When Au₂InSb (R-3m, rhombohedral) is calculated with optB86b-vdW, the density of states within about 0.2 eV of the Fermi level is 0.451 states/eV per atom and the mean Fermi velocity is 10.74 10⁵ m/s.